r2SCAN gives tetragonal Cs$_{10}$AgAuO$_{4}$Te$_{2}$ [I4/mmm] a mixing enthalpy with respect to P4/mmm Cs$_{5}$AgO$_{2}$Te and P4/mmm Cs$_{5}$AuO$_{2}$Te of 0.178 meV per atom.